DFT results

C3H12AlN (space group R3m), on the lattice of C3H12GaN; M06; calculated band gap E_g: 7.24 eV
Cr2FeSrO8 (space group P-3m1), uniaxial ε_[11-20] = +2%, ε_⊥ = 0; r2SCAN; mean nearest-neighbour (NN) spacing: 1.759 Å; minimum distance from O to its nearest neighbors: 1.620 Å; longest O–neighbour distance in the first coordination sphere: 1.670 Å